When surface step Mo(N(CH₃)₂)4(NH₂)* → Mo(N(CH₃)₂)4* + NH₂*, β-Mo₂N(001), Mo/N termination is calculated with harmonic transition-state theory on RPBE//rev-vdW-DF2, the lg(k_fwd/s⁻¹) at 200 °C is 4.3, the lg(k_fwd/s⁻¹) at 300 °C is 6.0, the lg(k_fwd/s⁻¹) at 400 °C is 7.1 and the log10 kb (s⁻¹ per site, unit coverages) at 300 °C is 4.6.
When a Zn atom (bonded to 4 O; 3.34 Å from the defect) at interstitial H (charge -1; as a hydroxyl; nearest metals In at 2.4 Å, In at 2.6 Å, Zn at 2.6 Å, Zn at 2.8 Å and Ga at 2.9 Å) in amorphous InGaZnO4 (cooled at 270 K/ps) is calculated with HSE06 on r2SCAN geometries (remark: such values missed their lab check; a learned potential made the glass; it may ionize in a larger cell; metals trap two of the electrons, and in HSE06 such forms are almost never as stable as charge +1; includes a lasting rearrangement of the glass), the C_Q (e²qQ/h) of ⁶⁷Zn is -24.9 MHz.
When the reaction Co(iPr-amd)2* + H* → Co(iPr-amd)* + HiPr-amd* on Co/Si-terminated CoSi2(110) (HiPr-amd: N,N'-diisopropylacetamidine, iPr-amd: N,N'-diisopropylacetamidinate) is calculated with harmonic transition-state theory on RPBE//rev-vdW-DF2 (remark: the saddle is only one stage's, and another may be higher; the barrier may be far too high, as the path may not begin at the reactant's lowest pose; DFT didn't follow the whole path), the log10 of the forward rate constant in s⁻¹ at 200 °C, per site at unit coverages is 6.8, the log10 of the forward rate constant in s⁻¹ at 300 °C, per site at unit coverages is 7.8, the log10 of the forward rate constant in s⁻¹ at 400 °C, per site at unit coverages is 8.6 and the log10 kb (s⁻¹ per site, unit coverages) at 300 °C is -18.4.
We ran rev-vdW-DF2//r2SCAN+rVV10 on the reaction H2S(g) → SH* + H* (dissociative adsorption; SH goes to the Si adatom and H to the Si rest atom) at an adatom and the nearest rest atom (bare Si and bare Si) on clean (111) surface of silicon in its 2×2 adatom reconstruction (surface cell area 1.54 nm²) (remark: r2SCAN+rVV10 missed its lab check on barriers) and found that its Ea from the adsorbed state is 0.01 eV, its transition-state energy relative to the separated reactants is -0.35 eV and its ΔE‡_rev is 1.73 eV.
When the bimolecular gas-phase exchange TaH₃(CH₃O)₂ + AlH₃ → TaH₄(CH₃O) + AlH₂(CH₃O) is calculated with transition-state theory with Eckart tunneling on ωB97M-V//ωB97X-D3(BJ) (remark: not checked against measurements; in ωB97M-V at 300 °C it's limited by the products' separation, so only an upper bound; overstated, as the saddle lies below the reactants; the pair may be trapped as a complex), the common logarithm of the limiting high-pressure reaction probability per collision at 100 °C is -8.8, the common logarithm of the limiting high-pressure reaction probability per collision at 200 °C is -6.6, the common logarithm of the limiting high-pressure reaction probability per collision at 300 °C is -5.1 and the common logarithm of the limiting high-pressure reaction probability per collision at 400 °C is -4.1.
When a Fe atom occupying a Si lattice site (FeSi) in Si₂N₂O [Cmc2₁, no. 36] (spin magnetic moments of 4 and 5 μB in charge states 0 and -1, respectively) is calculated with DD-r2SCAN, the mass-weighted lattice relaxation ΔQ between the 0 and -1 charge states is 1.14 amu^½ Å and the maximum ionic displacement between the 0 and -1 charge states is 0.10 Å.
When an O atom (bonded to 4 Zn; 3.93 Å from the defect) at interstitial H (charge -1; as a hydroxyl; nearest metals Zn at 2.4 Å, Zn at 2.4 Å, Zn at 2.6 Å, Zn at 2.8 Å and In at 2.9 Å) in indium zinc oxide (amorphous, 1 In per 5 Zn) is calculated with DFT (r2SCAN) (remark: not checked against measurements; a learned potential made the glass; it may ionize in a larger cell; metals trap two of the electrons, and in HSE06 such forms are almost never as stable as charge +1; without the cell's charged background, about 0.2 eV higher per unit of positive charge; with the core hole its sign may differ), the initial-state contribution to the O 1s binding energy shift from the average over O atoms in the defect-free film is -0.49 eV and the initial-state contribution to the O 1s binding energy shift, referenced to the same atom with no defect present is -0.08 eV.
When the O atom (of those within 4 Å) whose 1s level changes most at an O vacancy (charge 0) in amorphous oxide with a metal composition of In:Ga:Zn = 2:1:2 is calculated with LAK with a full core hole on r2SCAN geometries (remark: such values missed their lab check; a learned potential made the glass; some sites may ionize in a larger cell; some sites include a lasting rearrangement of the glass), the shift in the centre of gravity of the O K-edge absorption with respect to the same atom in the absence of the defect, mean across the 3 sites with 1 In and 2 Ga bonded neighbours is -0.07 eV.